Computed values

Formula	Space group	Case	Functional	Result
chalcopyrite MgSiP2	-	-	perturbation theory (r2SCAN)	electronic permittivity, as AMSET was given it 7.7
barium silver telluride Ba2Ag2Te3	C2/m, No. 12	-	DFT (r2SCAN)	volume 33.9 Å³ per atom
Cu2InAlSe2S2	P1, No. 1	-	Boltzmann equation in the hybrid HSE06	share of the lattice thermal conductivity that is tunnelling between modes at 300 K by the Boltzmann equation in HSE06 1.63 %; ratio of the best direction's lattice thermal conductivity to the worst's at 300 K by the Boltzmann equation in HSE06 1.11; lattice thermal conductivity in its worst direction at 300 K by the Boltzmann equation in HSE06 5.21 W/(m K); mean width of the phonons, as a share of their frequency, at 300 K by the Boltzmann equation in HSE06 3.00 %; mean lattice thermal conductivity in HSE06 at 300 K 5.54 W/(m K)
hafnium telluride HfTe4	P4/mcc, No. 124	-	rev-vdW-DF2	energy of formation -0.49 eV per atom
terbium scandium sulfide TbScS3	Pnma, No. 62	-	r2SCAN+rVV10	density 4.73 g/cm³; energy above competing phases 2 meV/atom
OsAl2 intermetallic	I4/mmm, No. 139	-	DD-RSH-CAM with spin-orbit coupling	theoretical excess of the least direct gap over the band gap by DD-RSH-CAM 0.99 eV
Ta2Mo2O11	R-3m	-	r2SCAN+rVV10	strength per volume of all the infrared lines between 770 and 1250 cm⁻¹ 20.45 km/mol per Å³
cubic Ag2WO4	-	-	MPB, on r2SCAN with the gap of HSE06	shortest wavelength at which a waveguide's dispersion is anomalous 636 nm
manganese titanium sulfide MnTi2S6	P-3m1, No. 164	-	DFT (r2SCAN)	shear modulus 22 GPa; Young's modulus 53 GPa
MgBeSi2P4	I-4, No. 82	-	Boltzmann equation in r2SCAN	share of the lattice thermal conductivity that is tunnelling between modes at 300 K by the Boltzmann equation in r2SCAN 0.25 %; ratio of the best direction's lattice thermal conductivity to the worst's at 300 K by the Boltzmann equation in r2SCAN 1.03; lattice thermal conductivity in its worst direction at 300 K by the Boltzmann equation in r2SCAN 35.90 W/(m K); mean width of the phonons, as a share of their frequency, at 300 K by the Boltzmann equation in r2SCAN 0.41 %; mean lattice thermal conductivity in r2SCAN at 300 K 36.26 W/(m K)
lithium scandium oxide LiSc3O4	I4/mmm, No. 139	(100)-oriented surface	DFT (r2SCAN)	work function 2.54 eV
HfZr7 intermetallic	Immm, No. 71	(013)-oriented surface	DFT (r2SCAN)	surface energy 1.92 J/m²
pseudowollastonite-type SrGeO3	C2/c	-	AMSET (on r2SCAN's bands)	mobility of electrons in the photodiode 30.2 cm²/(V s); mobility of holes in the photodiode 1.2 cm²/(V s)
magnesium cadmium telluride MgCdTe2	R3m, No. 160	-	DFT (r2SCAN)	bulk modulus 39 GPa
Lu2NS	P63/mmc	(10-10) surface	DFT (r2SCAN)	work function 2.68 eV
Cu2ScTe3	C2/m	-	DFT (r2SCAN)	volume 25.2 Å³ per atom
Hf2PbC MAX phase	-	-	linear response in r2SCAN	electron-phonon coupling λ 0.41
hafnium tin telluride HfSnTe4	Cmc21, No. 36	(021)-oriented surface	r2SCAN+rVV10	surface energy 0.26 J/m²
Zr4AgIn3 intermetallic	I4/mmm, No. 139	-	DFT (r2SCAN)	density 7.94 g/cm³; energy above competing phases 25 meV/atom; cohesive energy 4.43 eV/atom; states at Fermi level 0.84 per eV per atom
strontium palladium oxide Sr2PdO3	Immm, No. 71	-	DFT (r2SCAN)	shear modulus 63 GPa; Young's modulus 159 GPa
Rb2CuTaS4	Fddd	-	HSEsol	theoretical least direct gap 3.58 eV; theoretical band gap with spin-orbit coupling 3.39 eV; density 4.07 g/cm³; energy above competing phases -12 meV/atom
TiNbSbO6	Cc, No. 9	-	DFT (r2SCAN)	volume 12.4 Å³ per atom
lanthanum tin oxide La2SnO	Cmcm, No. 63	-	hybrid DFT (HSE06)	energy of formation -1.99 eV per atom
Mg3MnO4	I4/mmm	-	PBEsol, harmonic	lowest optical phonon at Γ (negative if imaginary) by PBEsol 201 cm⁻¹; highest phonon at Γ without the LO shift by PBEsol 490 cm⁻¹; lowest phonon among the waves that double the cell (negative if imaginary) by PBEsol 145 cm⁻¹; most imaginary phonon (negative, or 0 if there is none) by PBEsol 0 cm⁻¹; top of the phonon spectrum by PBEsol 639 cm⁻¹; mean phonon frequency by PBEsol 344 cm⁻¹